formula; space group; system; theory; integrated spin density summed over all C sites [electrons]; integrated spin density summed over all Mg sites [electrons]; integrated spin density summed over all P sites [electrons]; integrated spin density summed over all Si sites [electrons]
4H-carborundum; P6_3mc; (P_{C} + Mg_{Si}) complex, 4H polytype, q = +2, S = 3/2, C(k)–Si(k) pair, ≈C_3v; DD-PBE0 on HSE06 geometries; 2.45; 0.14; 0.22; 0.19